Calculated properties

Crystal & Space group & Case & Method & Calculated bandgap energy [eV] \\
\hline
BiInCs2I6 & Fm-3m & (111)-plane biaxial strain: -3% & HLE16 & 1.26 \\